Calculated properties

Ir_3 on Si(111) terminated with 1 ML CH3, counted as one CH3 per top Si atom, most stable cluster geometry obtained, surface reaction not included by r²SCAN+rVV10 (remark: this method missed its lab check; may include a change of the surface itself; an atom lies within the surface; includes the cost of raising sunken adatoms to the surface; rests on an intact structure that is metastable against reacting with the surface) -> binding energy per atom against isolated adatoms (positive if bound) -2.48 eV
surface reaction SiH2I2* → SiHI2* + H* over IrSi(011), Si-terminated, axes b < a < c, with a preadsorbed Ir density of 19.1 per nm², simulation cell of 1.57 nm² in the surface plane by harmonic transition-state theory on optB88-vdW//rev-vdW-DF2 (remark: the same calculation in rev-vdW-DF2 missed its lab check on clean surfaces' barriers; the saddle has no imaginary mode on a rigid slab; the surface itself rearranges) -> log10 of the reaction probability per collision from the gas (300 °C) 0.0
amorphous In-Ga-Zn-O (In:Ga:Zn = 2:3:1), Ga atom (neighbours O at 1.88, 1.95, 1.97 and 2.03 Å; H at 1.58 Å; nearest metal Ga at 2.99 Å; 1.58 Å from the defect) at an O vacancy holding two H (charge 0; as two H on metals; the missing O was bonded to 1 In, 2 Ga and 1 Zn; nearest metals Ga at 2.0 Å, Ga at 2.2 Å, In at 2.3 Å, Zn at 2.8 Å and Ga at 3.4 Å) by r²SCAN ΔSCF (remark: not checked against measurements; a learned potential made the glass) -> core-level Ga 2p binding-energy shift (relative to its element's mean in the defect-free film) -0.31 eV
amorphous In-Ga-O with In:Ga = 2:1, In atom (bonded to 5 O; to 6 O without the defect; 2.34 Å from the defect) at an O vacancy (charge +2; the missing O was bonded to 3 In; nearest metals In at 2.2 Å, In at 2.3 Å, In at 2.5 Å, In at 3.4 Å and In at 3.4 Å) by r2SCAN (remark: not checked against measurements; a learned potential made the glass; without the cell's charged background, about 0.2 eV higher per unit of positive charge; with the core hole its sign may differ) -> initial-state In 1s binding-energy shift (relative to its element's mean in the defect-free film) 0.40 eV, initial-state In 1s binding-energy shift (relative to the same atom without the defect) 0.36 eV
wurtzite AlN with Ca on 8.33% of the cation sites and Hf on 8.33% of the cation sites, (0001) film at +3% biaxial strain, one quasi-random Al40Ca4Hf4N48 cell, uniform polarization reversal through the layered hexagonal structure by LDA (remark: not checked against measurements) -> switching barrier 139.9 meV per formula unit, energy of the reversed state relative to the start, with the dopants left in place 8.9 meV per formula unit, spontaneous polarization (half the charge switched along c) 104.2 μC/cm²
protonolysis reaction VOCl3(g) + HI(g) → VOCl2I(g) + HCl(g) by CCSD(T)//ωB97X-D3(BJ) (remark: the same calculation in ωB97M-V missed its lab check on transition metals' reaction enthalpies) -> reaction enthalpy at 298 K -3.6 kJ/mol
step from cyclo[CCH2CHCHCCHCHCH]* and O* (initial state) to cyclo[CCHCHCHCCHCHCH]* and OH* (final state) on the Rh(100) facet by rev-vdW-DF2 (remark: not checked against measurements) -> reaction energy (each species adsorbed separately) -0.17 eV
amorphous In-Ga-O with In:Ga = 1:2, O atom (bonded to 2 Ga; 3.90 Å from the defect) at an O vacancy (charge +2; the missing O was bonded to 1 In and 2 Ga; nearest metals Ga at 2.0 Å, Ga at 2.1 Å, In at 2.2 Å, Ga at 3.3 Å and Ga at 3.5 Å) by r2SCAN (remark: such values missed their lab check; a learned potential made the glass) -> quadrupole coupling C_Q of ¹⁷O 4.53 MHz, field-gradient asymmetry η 0.67
amorphous InGaZnO4 (a-InGaZnO4), O atom (neighbours Ga at 1.85 Å (which has 4 O), Zn at 1.91 Å (4 O), In at 2.16 Å (5 O); 1.68 Å from the defect) at an O vacancy (charge +2; the missing O was bonded to 1 In, 1 Ga and 2 Zn; nearest metals Zn at 1.9 Å, Ga at 2.0 Å, Zn at 2.4 Å, In at 2.5 Å and Ga at 3.2 Å) by HSE06 on r²SCAN geometries (remark: such values missed their lab check; a learned potential made the glass) -> quadrupole coupling C_Q of ¹⁷O 4.52 MHz, field-gradient asymmetry η 0.69
Q³ α-cristobalite SiO2(101) surface (4.9 SiOH nm⁻²), band of the bend of OH bonded to Hf and Si (mixed with the Hf-O stretch of OH bonded to Hf; the lower in wavenumber of 2 such; one mode per cell) at the reacting site after the step Hf-O-H* + InMe3 → Hf-O-InMe2* + CH4 (earlier: HfCl4 binds at O-H and loses Cl as HCl, then H2O replaces the grafted group's Cl with OH, releasing HCl (three times)), lateral cell size 1.6 nm² by rev-vdW-DF2 (remark: not checked against measurements; the product may have lower forms; less sure, as it couples to atoms that were held) -> infrared intensity (per cell, field normal to the surface) 11 km/mol
amorphous gallium zinc oxide (5:1 Ga:Zn) with one O replaced by N, at the position of a host O atom formerly bound to Ga (1.84 Å), Ga (1.88 Å) and Ga (1.90 Å) by HISS (remark: a learned potential made the glass; not checked against measurements, and a related check on crystals missed; one site in one model) -> transition level below conduction band (+1/-1) 2.26 eV, transition level above valence band (+1/-1) 2.18 eV
AlN(0001) with 0.75 F per top-layer Al atom, surface F atom (bonded to Al; 0.2 Å below the adsorbate-free surface's top heavy atom; one of 3 alike) beside intact adsorbed H2O, adsorbate coverage of 1.00 per nm² by r²SCAN+rVV10 (remark: the slab has an unscreened polarization field; a bond of the surface opens) -> bond length F-Al 1.68 Å
Ge dangling bond (backed by two O and one Ge) with added Cl near the interface of GeO2 on Ge(001) (model 2), 1.2 Å into the a-GeO2 from interface 1 by HSE06 (remark: one site in one model; the site was built around H, so may be tight; a lower structure may be missing; not checked against measurements) -> passivation reaction energy (negative if exothermic) exchanging atoms with Cl2 molecules (Fermi level at mid-gap of Ge) -1.67 eV, passivation reaction energy (negative if exothermic) from HCl, releasing 1/2 H2 (Fermi level at mid-gap of Ge) -0.69 eV
GaN(10-10), with one NH2 on each top Ga and one H on each top N, etch step *Ga + *NH2 + HF(g) + NH3(g) → *Ga-F + NH3(g) + NH3(g) (HF turning NH2 into NH3, with NH3 as the proton's relay), 0.99 nm² cell by r²SCAN+rVV10 (remark: not checked against measurements) -> co-adsorption energy of both molecules before reaction (negative if bound) -1.24 eV, reaction energy (from the separated reactants to the separated products) -0.93 eV, reaction energy (from the separated reactants to the adsorbed products, before desorption) -1.24 eV, desorption energy of both gaseous products 0.31 eV
m-hafnium(IV) oxide, W_Hf–O_i pair, charge +1, spin 1/2, about C1 symmetry, nucleus: W with 7 O at 1.87 to 2.29 Å, part of the defect, 3.72 Å from the atom with the most spin by r²SCAN on HSE06 geometries (remark: this charge is never the stable one) -> net spin on the atom (in its Voronoi cell) 0.000 electrons
amorphous Si3N4 with 4.3 F and 4.3 NH per nm², etch step (*N)2(*NH)SiF + HF(g) + NH3(g) → (*N)2SiF2···*NH2 + NH3(g) (HF adding across the Si-N back bond (to *NH), with NH3 as the proton's relay), at the Si that starts bonded to F at 1.59, N at 1.69, N at 1.80 and N at 1.84 Å, 1.16 nm² cell by r²SCAN+rVV10 (remark: not checked against measurements; one patch of a glass that a learned potential made; one site of one small amorphous model; the surface is metastable, as it has a lower form) -> co-adsorption energy of both molecules before reaction (negative if bound) -1.46 eV